Simulation summary

SOGGA gives Ba2Cu2HfSe3S2 in C2/m an energy of mixing from Ba2Cu2HfS5 and Ba2Cu2HfSe5 in the C2/m structure of 5.669 meV/atom.